## GaHf₆Sb₂ (#189), (101̄0) surface plane, 19.4 Å film
DFT (r2SCAN) results
surface energy γ: 1.73 J/m2

## GaCoRuZr (#216), (110) surface plane, 6.5 Å film
DFT (LDA) results
remark: doubtful: it includes the strain energy of another functional's geometry
surface energy γ: 2.32 J/m2

## BiSnPt₂ (#187), (112̄0) surface plane, 10.6 Å film
optB86b-vdW results
remark: doubtful: it includes the strain energy of another functional's geometry
surface energy γ: 1.00 J/m2

## Al3PAs2 (P63mc), (10-10) surface, 10.3 Å film
r2SCAN+D3(BJ) results
surface energy γ: 0.95 J/m2

## Hf6GaBi2 (P-62m), (10-10) surface, 19.7 Å film
HSE12s results
remark: doubtful: it includes the strain energy of another functional's geometry
surface energy γ: 1.51 J/m2

## Mg2Pd3Sn (P-3m1), (10-10) surface, 3.9 Å film
PET-OMat-S (machine-learned potential) results
surface energy γ: 1.07 J/m2

## CaCrO3 (Pnma), (001) surface, 7.8 Å film
r2SCAN+rVV10 results
remark: not the ground state; doubtful: it includes the strain energy of another functional's geometry
surface energy γ: 1.36 J/m2

## Mg2STe (R3m), (11-20) surface, 6.4 Å film
PET-MAD-S 1.6+D3(BJ) (machine-learned potential) results
surface energy γ: 0.56 J/m2

## D1a Ni₄W, (101) surface plane, 11.9 Å film
DFT (LDA) results
remark: doubtful: it includes the strain energy of another functional's geometry
surface energy γ: 3.34 J/m2

## CsO₃ (#14), (010) surface plane, 9.0 Å film
hybrid DFT (HSE06) results
remark: doubtful: it includes the strain energy of another functional's geometry
surface energy γ: 0.07 J/m2

## Ga₅P₄Sb (#82), (100) surface plane, 8.8 Å film
PET-OMAD-S+D3(BJ) (machine-learned potential) results
surface energy γ: 1.26 J/m2

## ReZnF₆ (#148), (112̄0) surface plane, 12.9 Å film
SevenNet-l3i5 (machine-learned potential) results
surface energy γ: 0.55 J/m2

## Zn₃MgTe₄ (#156), (112̄0) surface plane, 8.7 Å film
r2SCAN+rVV10 results
remark: doubtful: it includes the strain energy of another functional's geometry
surface energy γ: 0.38 J/m2

## RhLa₂As₂ (#194), (112̄0) surface plane, 8.5 Å film
rev-vdW-DF2 results
remark: doubtful: it includes the strain energy of another functional's geometry
surface energy γ: 1.27 J/m2

## RhTa₂ (#140), (100) surface plane, 12.5 Å film
PET-OMAD-S (machine-learned potential) results
surface energy γ: 2.61 J/m2

## Pt₇Rh₂ (#162), (101̄0) surface plane, 12.4 Å film
DFT-PBEsol results
surface energy γ: 2.44 J/m2